crystal, symmetry, theory, result
AgAuTeSe3, #11, r2SCAN+rVV10, Ag 4d partial density of states at the Fermi level per eV per Ag atom 0.010; Au 5d partial density of states at the Fermi level per eV per Au atom 0.013; Te 5s partial density of states at the Fermi level per eV per Te atom 0.00; Te 5p partial density of states at the Fermi level per eV per Te atom 0.032; Se 4p partial density of states at the Fermi level per eV per Se atom 0.024
NiRh3As2, #72, r²SCAN, EFG tensor eigenvalue V_zz for Ni 1.78 ×10²¹ V/m²; quadrupole asymmetry parameter for nickel 0.65; abs(C_Q) for Ni 6.96 MHz; highest pure quadrupole resonance frequency of nickel 3.71 MHz; EFG tensor eigenvalue V_zz for As -7.43 ×10²¹ V/m²; quadrupole asymmetry parameter for arsenic 0.28